We ran PBEsol on MgHg2Zn2Te5 (R3m) (R3m order with 36% unlike pairs) and found that its volume is 32 Å³/atom.

When YCo2Si2 (I4/mmm) (at 10 GPa) is calculated with r²SCAN+rVV10, the volume is 14 Å³/atom.